{"formula": "Ca₂PbSnO₆", "sg": "P2₁/c", "xc": "SCAN+rVV10", "remark": "doubtful", "harmonic mean of the directional hole effective masses [m_0]": 2.047}
{"formula": "Mo₄Cr", "sg": "I4/m", "case": "neutral Mo-on-Cr antisite defect (MoCr), 25-site supercell", "xc": "HSE06", "D(E) averaged from about 0.4 eV below to about 0.4 eV above EF [states/eV per atom]": 0.479}
{"formula": "In2Ga3Al3As8", "sg": "R3m", "case": "C substituting for As (site 5 of 8), 4.17% C", "xc": "r2SCAN", "cell length a [Å]": 4.052, "cell parameter along the c axis [Å]": 79.59, "average bond length at the dopant site (4 nearest neighbors) [Å]": 2.187, "lattice volume change on a per-atom basis [%]": -2.471}
{"formula": "Mg₃Au₂In₄", "sg": "C2/m", "xc": "MACE-MPA-0 (machine-learned potential)", "remark": "doubtful: it relaxed to a cell whose proportions differ from the given one's by over 8%", "G_VRH [GPa]": 8.73, "VRH-averaged elastic modulus E [GPa]": 24.48, "maximum zone-centre vibrational frequency of the computational cell [cm-1]": 239.0, "Voigt-Reuss-Hill Poisson ratio ν_VRH": 0.402, "vL (polycrystal) [km s⁻¹]": 2.695, "transverse elastic wave velocity in the polycrystal [km s⁻¹]": 1.091}
{"formula": "MgZn₅S₅Se", "sg": "Cm", "case": "neutral Mg-on-Zn antisite defect (MgZn) (site 3 of 5), 36-atom simulation cell, with respect to the elemental phases", "xc": "r²SCAN+D3(BJ)", "remark": "doubtful: it includes the strain energy of another functional's geometry", "E_f [eV]": -1.35}
{"formula": "LuCoH₃ (100) surface", "sg": "Cmcm", "case": "d_slab = 7.1 Å", "xc": "HSEsol", "calculated band gap [eV]": 0.75}
{"formula": "TiVSn2Se8", "sg": "P1", "case": "I substituting for Se (site 6 of 8), 1 in 16", "xc": "MACE-MPA-0 (machine-learned potential)", "remark": "doubtful: it includes the strain energy of another functional's geometry", "substitution energy [eV]": -0.44}
{"formula": "ScHf4Rh5", "sg": "P4/mmm", "xc": "HSE06", "remark": "doubtful: it includes the strain energy of another functional's geometry", "formation energy from the elements [eV/atom]": -1.04}
{"formula": "IrSiTe", "sg": "P21/c", "case": "(010) surface, 6.3 Å film", "xc": "PBEsol", "electron affinity [eV]": 4.66}
{"formula": "Zn₂WMoN₄ (11-20) surface", "sg": "P-6m2", "case": "d_slab = 5.8 Å", "xc": "rev-vdW-DF2", "workfunction [eV]": 4.28}
{"formula": "Ca₂CoNiO₂", "sg": "I-42m", "xc": "optB88-vdW", "remark": "doubtful: it includes the strain energy of another functional's geometry", "alloy formation enthalpy from the P42/mmc parent compounds CaNiO and CaCoO [meV per atom]": 21.26}
{"formula": "Cs₂SrMnBr₆", "sg": "P-3m1", "case": "neutral native Sr interstitial (Srᵢ), 30-site supercell", "xc": "r2SCAN", "remark": "doubtful: the moment doesn't fit the electron count, so bands are partly filled on this k-mesh", "net spin magnetisation per cell [Bohr magnetons]": 13.25, "max. atomic spin moment ms [Bohr magnetons]": 4.371}
{"formula": "Ag7Al", "sg": "I4/mmm", "xc": "r2SCAN", "cell length a [Å]": 4.095, "cell parameter along the c axis [Å]": 16.19, "theoretical density [g/cm^3]": 9.569, "mean nearest-neighbour distance [Å]": 2.858, "shortest interatomic distance d_min [Å]": 2.846}
{"formula": "RbLuO₂ (11-20) surface", "sg": "P6₃/mmc", "case": "d_slab = 8.5 Å", "xc": "PBEsol", "surface energy [J m-2]": 0.97}
{"formula": "Cd₂ZnTe₃ (100) surface", "sg": "C2", "case": "d_slab = 13.5 Å", "xc": "HISS+SOC", "electron affinity [eV]": 3.58}
{"formula": "V₂W₃CN₄", "sg": "P3m1", "case": "neutral missing W atom (Va_W) (site 3 of 3), 40-atom simulation cell, with respect to the elemental phases", "xc": "PBEsol", "E_f [eV]": -1.02}
{"formula": "CdZn₃S₄ (11-20) surface", "sg": "R3m", "case": "d_slab = 3.9 Å", "xc": "LDA", "remark": "doubtful: it includes the strain energy of another functional's geometry", "surface energy [J m-2]": 0.45}
{"formula": "Ag₂PdSnF₈", "sg": "P-1", "xc": "HSE06", "calculated band gap [eV]": 2.86}
{"formula": "titanium monosilicide", "sg": "Cmmm", "xc": "r2SCAN", "atomic volume [Å³/atom]": 14.4}
{"formula": "AgAuPdSn", "sg": "P3m1", "xc": "SevenNet-0 (machine-learned potential)", "G_VRH [GPa]": 8.38, "VRH-averaged elastic modulus E [GPa]": 24.45, "C11 [GPa]": 104.8, "C12 [GPa]": 91.07, "C13 [GPa]": 91.37, "C33 [GPa]": 145.4}
{"formula": "zirconium trisulphide", "sg": "P2₁/m", "case": "Mg-for-Zr substitution (MgZr), sublattice concentration 1/8", "xc": "LDA", "net spin magnetisation per cell [Bohr magnetons]": 2, "max. atomic spin moment ms [Bohr magnetons]": 0.428}
{"formula": "Ti₂NbCo₄Ge₄", "sg": "Immm", "xc": "r2SCAN", "formation energy from the elements [eV/atom]": -0.42}
{"formula": "RuPdGa₂ (110) surface", "sg": "P4/mmm", "case": "d_slab = 8.6 Å", "xc": "r2SCAN", "surface energy [J m-2]": 1.41}
{"formula": "SbSe₂", "sg": "C2/m", "case": "nanosheet, 2 monolayers", "xc": "rev-vdW-DF2", "electron affinity [eV]": 4.46}
{"formula": "Mn3Sn2", "sg": "R-3m", "case": "(10-11) surface, 4.5 Å film", "xc": "PBEsol", "remark": "not the ground state; doubtful: the cells may be in different spin or electronic states, so their differences needn't come from the stated change", "spin polarization near the Fermi level [%]": -22.92, "max. atomic spin moment ms [Bohr magnetons]": 2.666}
{"formula": "Cd₃Hg₂S₅", "sg": "Imm2", "xc": "PBEsol", "remark": "doubtful: the gap is so narrow that the bands may be inverted", "electron effective mass [m_0]": 0.04}
{"formula": "Cr₅MoGe₂", "sg": "P-4m2", "xc": "r2SCAN", "formation energy from the elements [eV/atom]": 0.08}
{"formula": "Ba₄SeTe₃", "sg": "Pmmm", "case": "neutral missing Ba atom (VBa) (site 1 of 3), 32-site supercell", "xc": "PBEsol", "remark": "doubtful", "net spin magnetisation per cell [Bohr magnetons]": 0.251, "max. atomic spin moment ms [Bohr magnetons]": 0.053}
{"formula": "chalcopyrite magnesium germanium diphosphide", "case": "Ca-for-Mg substitution (CaMg), sublattice concentration 1/8", "xc": "HSE06", "calculated largest spacing between adjacent energy levels near the Fermi level [eV]": 2.011, "calculated energy of the lowest unoccupied state relative to the highest occupied state [eV]": 2.011, "experiment": "undoped MgGeP2 (sphalerite, F-43m): band gap 2.0 eV"}
{"formula": "TiCo₂Al₂ (11-20) surface", "sg": "R3m", "case": "d_slab = 5.5 Å", "xc": "r2SCAN", "remark": "doubtful: the cells may differ in a second way, such as a distortion that only some of them made, so their differences needn't come from the stated change", "D(E) averaged from about 0.2 eV below to about 0.2 eV above EF [states/eV per atom]": 0.766, "spin polarization near the Fermi level [%]": -16.24, "max. atomic spin moment ms [Bohr magnetons]": 1.403}
{"formula": "MoVTe₄", "sg": "P-3m1", "case": "Al-for-vanadium substitution (Al_V), sublattice concentration 1/6", "xc": "r²SCAN+rVV10", "cell length a [Å]": 3.590, "cell parameter along the c axis [Å]": 28.12, "average bond length at the dopant site (6 nearest neighbors) [Å]": 2.782, "lattice volume change on a per-atom basis [%]": 0.934}
{"formula": "VSiTe", "sg": "P4/nmm", "case": "nanosheet, 1-layer", "xc": "HSE06+D3(BJ)", "workfunction [eV]": 4.51}